dreyerite (BVO), (100) face, 11.0 Å film by r2SCAN => surface energy 0.38 J/m²